Calculated properties

| compound | system | functional | remark | result |
|---|---|---|---|---|
| bare W(110) | reaction Hf(OiPr)4 → Hf(OiPr)3* + OiPr* (Hf(OiPr)4 = tetraisopropoxohafnium) at a full inhibitor layer of bis(dimethylamino)dimethylsilane (bound by SiMe2(NMe2)2 → SiC4H12N* + C2H6N*; 1.3 per nm²), 1.48 nm² cell, gas at 10 Pa | transition-state theory on r2SCAN+rVV10 | not checked against measurements; from a constrained structure, not a true saddle; the inhibitors move aside, over an unknown barrier; the product can fall back, so it assumes a further step that takes 1 s; with estimated vibrations | log10 of the net rate per site in s⁻¹ at 150 °C, ignoring competing reactions -20.2; log10 of the net rate per site in s⁻¹ at 250 °C, ignoring competing reactions -19.3; log10 of the net rate per site in s⁻¹ at 350 °C, ignoring competing reactions -19.2 |
| OH-terminated amorphous HfO2 (6.7 OH nm⁻²) | reaction O-H* + HfCp2Cl2 → O-Hf(C5H5)Cl2* + CpH (HfCp2Cl2 = dichlorobis(cyclopentadienyl)hafnium) at a full inhibitor layer of butanethiol (bound by BuSH + OH* → C4H9S* + H2O; 3.3 per nm²), 1.19 nm² surface unit cell, gas-phase pressure of 10 Pa | transition-state theory on optB88-vdW//r2SCAN+rVV10 | not checked against measurements; a surface atom is drawn up, over an unknown barrier; from a constrained structure, not a true saddle; one patch of a glass that a learned potential made; with estimated vibrations | log10 of the net rate per site in s⁻¹ at 150 °C, ignoring competing reactions -16.7; log10 of the net rate per site in s⁻¹ at 250 °C, ignoring competing reactions -14.0; log10 of the net rate per site in s⁻¹ at 350 °C, ignoring competing reactions -12.1 |
| non-crystalline Si3N4 with 4.3 surface NH2 and 4.3 surface NH per square nanometer | reaction N-H* + HfCl4 → N-HfCl3* + HCl at a full inhibitor layer of 1,2-ethanedithiol (bound by ethanedithiol + NH2* → C2H5S2* + NH3; 3.4 per nm²), 1.16 nm² surface unit cell, gas-phase pressure of 10 Pa | transition-state theory on rev-vdW-DF2//r2SCAN+rVV10 | not checked against measurements; from a constrained structure, not a true saddle; its edge-sharing tetrahedra may be unusually reactive; one patch of a glass that a learned potential made; the reference layer relaxed to a lower form; the slab has a lower form; with estimated vibrations | log10 of the net rate per site in s⁻¹ at 150 °C, ignoring competing reactions -11.8; log10 of the net rate per site in s⁻¹ at 250 °C, ignoring competing reactions -9.8; log10 of the net rate per site in s⁻¹ at 350 °C, ignoring competing reactions -8.5 |
| bare TiN(100) | reaction WF6 → WF6* (between the inhibitors) at a full inhibitor layer of butanethiol (bound by BuSH → C4H9S* + ½ H2; 5.6 per nm²), less one molecule per cell,, 1.78 nm² cell, gas at 10 Pa | transition-state theory on rev-vdW-DF2//r2SCAN+rVV10 | not checked against measurements; from a constrained structure, not a true saddle; the inhibitors move aside, over an unknown barrier; the product can fall back, so it assumes a further step that takes 1 s; the reference layer relaxed to a lower form; the top may be a constrained point on the way into the layer; with estimated vibrations | log10 of the net rate per site in s⁻¹ at 250 °C, ignoring competing reactions -3.5; log10 of the net rate per site in s⁻¹ at 400 °C, ignoring competing reactions -5.8; log10 of the net rate per site in s⁻¹ at 550 °C, ignoring competing reactions -7.3 |
| clean Ru(0001) | reaction [C6H15O3Si]* + Hf(OtBu)4 → OtBu* + [C6H15O3Si]Hf(OtBu)3* (Hf(OtBu)4 = tetrakis(tert-butoxo)hafnium) at a full inhibitor layer of trimethoxy(propyl)silane (bound by Si(nPr)(OMe)3 → SiC6H15O3* + ½ H2; 1.9 per nm²), 1.57 nm² surface unit cell, gas-phase pressure of 10 Pa | transition-state theory on optB88-vdW//r2SCAN+rVV10 | not checked against measurements; a structure isn't fully relaxed; from a constrained structure, not a true saddle; the final products' energy is unknown; with estimated vibrations | log10 of the net rate per site in s⁻¹ at 150 °C, ignoring competing reactions -24.7; log10 of the net rate per site in s⁻¹ at 250 °C, ignoring competing reactions -21.0; log10 of the net rate per site in s⁻¹ at 350 °C, ignoring competing reactions -18.5 |
| clean Cu(111) | reaction SiH2I2 → SiHI2* + H* at a full inhibitor layer of aniline (bound by aniline → C6H6N* + ½ H2; 5.4 per nm²), less one molecule per cell,, 1.48 nm² surface unit cell, gas-phase pressure of 10 Pa | transition-state theory on r2SCAN+rVV10 | not checked against measurements; assumes that the H is carried off; from a constrained structure, not a true saddle; the top may be a constrained point on the way into the layer; with estimated vibrations | log10 of the net rate per site in s⁻¹ at 250 °C, ignoring competing reactions -3.2; log10 of the net rate per site in s⁻¹ at 400 °C, ignoring competing reactions -2.7; log10 of the net rate per site in s⁻¹ at 550 °C, ignoring competing reactions -2.3 |
| OH-terminated amorphous SiO2 (4.1 OH nm⁻²) | reaction OH* + PhCOOH → C7H5O2* + H2O (PhCOOH = benzoic acid), 1.45 nm² surface unit cell, gas-phase pressure of 10 Pa | transition-state theory on rev-vdW-DF2//r2SCAN+rVV10 | this method missed its lab check on sticking probabilities; an unconfirmed saddle; one patch of a glass that a learned potential made; the slab has a lower form; with estimated vibrations | log10 of the net rate per site in s⁻¹ at 150 °C, ignoring competing reactions 0.0; log10 of the net rate per site in s⁻¹ at 250 °C, ignoring competing reactions 0.2; log10 of the net rate per site in s⁻¹ at 350 °C, ignoring competing reactions 0.1; log10 of the net rate per site in s⁻¹ at 450 °C, ignoring competing reactions 0.0 |
| OH-terminated amorphous Al2O3 (7.2 OH nm⁻²) | reaction O-H* + AlMe3 → O-AlMe2* + CH4 (AlMe3 = trimethylaluminium) at a full inhibitor layer of acetic acid (bound by AcOH + OH* → C2H3O2* + H2O; 5.4 per nm²), less one molecule per cell,, 1.11 nm² surface unit cell, gas-phase pressure of 10 Pa | transition-state theory on ωB97M-V//r2SCAN+rVV10 | not checked against measurements; an unconfirmed saddle; one patch of a glass that a learned potential made; the reference layer relaxed to a lower form; the slab has a lower form; with estimated vibrations | log10 of the net rate per site in s⁻¹ at 150 °C, ignoring competing reactions -2.2; log10 of the net rate per site in s⁻¹ at 250 °C, ignoring competing reactions 0.2; log10 of the net rate per site in s⁻¹ at 350 °C, ignoring competing reactions -0.1 |
| clean Mo(110) | reaction [C4H9S]* + Ru(EtCp)2 → EtCp* + [C4H9S]Ru(EtCp) (Ru(EtCp)2 = bis(ethylcyclopentadienyl)ruthenium) at a full inhibitor layer of butanethiol (bound by BuSH → C4H9S* + ½ H2; 5.9 per nm²), less one molecule per cell,, 1.54 nm² surface unit cell, gas-phase pressure of 10 Pa | transition-state theory on r2SCAN+rVV10 | not checked against measurements; a structure isn't fully relaxed; from a constrained structure, not a true saddle; the final products' energy is unknown; with estimated vibrations | log10 of the net rate per site in s⁻¹ at 150 °C, ignoring competing reactions -51.8; log10 of the net rate per site in s⁻¹ at 250 °C, ignoring competing reactions -42.2; log10 of the net rate per site in s⁻¹ at 350 °C, ignoring competing reactions -35.6 |